Computed values

With DFT (PBE), we obtain for α-quartz germania a modulus of rigidity (G) of 26 GPa and a Young's modulus E of 63 GPa. In the lab, GeO2 (amorphous) shows a Young's modulus of 43 GPa. In the lab, GeO2 (tetragonal, P42/mnm) shows a shear modulus of 150 GPa.

Calculations on Ca2Hf7O16 in R-3 with DD-r2SCANH with spin-orbit coupling yield a DD-r²SCANH direct–fundamental gap difference Eg,dir − Eg of 0.03 eV.

With DFT (r2SCAN), we obtain for lanthana in Pnma, no. 62 a formation energy per atom of -3.58 eV per atom. Measurements on La2O3 (A-type, P-3m1) find a formation enthalpy of -1794 kJ/mol, or -3.719 eV/atom.

With r2SCAN+U, we obtain for LiFeTiO4 in Cm (remark: the magnetic order is undecided) an energy of the lowest non-ferromagnetic order relative to the ferromagnetic state of -81 meV per magnetic atom.

With DFT (r2SCAN), we obtain for PbCdEu in P63mc, no. 186 a V/N of 29.0 A^3/atom.

With DFT (r2SCAN), we obtain for Ga4Mo2Er in I4/mmm, no. 139 a V/N of 16.6 A^3/atom.

Calculations on KTiBr3 in P63/mmc with r2SCAN linear response yield a θCW (linear response) of -441 K.

With hybrid DFT (HSE06), we obtain for BaTm2S4 in Pnma a V/N of 24.9 A^3/atom.

Calculations on B4C3 in I-43d with DFT (r2SCAN) yield a V/N of 7.4 A^3/atom.

Calculations on LiCrVO4 in P2/m with r2SCAN+U yield a V/N of 9.0 A^3/atom.

With r2SCAN+rVV10, we obtain for Mn2TeO6 in P312, no. 149 a V/N of 10.9 A^3/atom.

With DD-RSH-CAM, we obtain for orthorhombic calcium chloride in Pnnm, no. 58 a calculated difference between the lowest direct and fundamental band gaps (E_dir − Eg) in DD-RSH-CAM of 0.00 eV.

With r2SCAN+D4, we obtain for NbTeSe in C2/m a calculated density of 6.74 g/cm3, an energy relative to competing phases of 38 meV/atom and a N(EF) of 0.59 per eV per atom.

With DFT (r2SCAN), we obtain for CrMo4GeB2 in I4/mcm, no. 140 (spin-restricted) a formation energy per atom of -0.30 eV per atom.

With r2SCAN+rVV10, we obtain for barium hexafluorophosphate in P-1, no. 2 a V/N of 12.8 A^3/atom.

With DFT (r2SCAN), we obtain for Mn3Cu7O10 in C2/m, no. 12 a calculated density of 4.68 g/cm3, a cohesive energy of 4.42 eV per atom and a N(EF) of 0.181 per eV per atom.

With r2SCAN+D4, we obtain for SbSeOF7 in P1, no. 1 a calculated VBM–CBM gap of 5.57 eV.

With r2SCAN+rVV10, we obtain for Hg3Tl2Se3S in Cc, no. 9 a V/N of 27.2 A^3/atom.

Calculations on zincblende magnesium sulphide with r2SCANh yield a total magnetic moment per atom of 0.00 μ_B/atom.

Calculations on Bi2ErO4I in P4/mmm, no. 123 with DFT (PBE) yield a calculated density of 8.59 g/cm3 and an energy relative to competing phases of -34 meV/atom.

Calculations on NdCu2Ge2 in I4/mmm with DFT (PBEsol) yield an electrical resistivity of a square nanowire 8 nm wide at 300 K of 28.8 micro-ohm cm.

With r2SCAN+U+rVV10, we obtain for KCrF3 in I4/mcm a calculated density of 3.41 g/cm3 and an energy relative to competing phases of 49 meV/atom.

Calculations on KTi2VO6 in P-1 with r2SCAN+rVV10 yield a calculated density of 3.60 g/cm3, an energy relative to competing phases of 14 meV/atom and a cohesive energy of 6.31 eV per atom.

Calculations on Mg2EuSi2 in P4/mmm, no. 123 with DFT (r2SCAN) yield a formation energy per atom of -0.41 eV per atom.